Simulation summary

| Formula | Space group | System | Theory | Conduction band minimum below the vacuum level [eV] |
|---|---|---|---|---|
| NbN | I41md | (110) surface, 5.1 Å film | DFT (r2SCAN) | 2.70 |
| ordered Sn<sub>0.25</sub>Si<sub>0.25</sub>Ge<sub>0.5</sub>(11-20) slab | R3m | film thickness: 6.2 Å, termination: H | DFT (PBE) | 3.38 |